DFT results

* amorphous HfO2 with 6.7 OH per nm², benzoic acid adsorbed, 1.19 nm² cell, gas at 10 Pa: transition-state theory on optB88-vdW//r2SCAN+rVV10 (remark: not checked against measurements; one patch of a glass that a learned potential made) base-10 logarithm of the equilibrium fractional coverage of the intact adsorbate at 250 °C, without reactions 0.0